Computed values

ordered GaP0.5As0.5 (No. 31), ε_biax = +1% in the (001) plane / PBE+D3(BJ) / cell volume per atom: 22 Å3/atom
cristobalite-type GeO2 (No. 92) / MACE-MPA-0 (machine-learned potential) / relative energy E_rel (reference: I-4m2 structure): -2.32 meV atom⁻¹
Na6LiCuS4 (No. 12) / DFT-PBE / cell volume per atom: 23 Å3/atom
W2CrO9 (No. 65) / DFT-PBE / theoretical density: 5.333 g/cm^3 / nearest-neighbor distance averaged over all atoms: 1.866 Å / a: 7.435 Å / b: 12.45 Å / lattice parameter c: 3.791 Å / mean Cr-site bond distance (CN = 6): 1.840 Å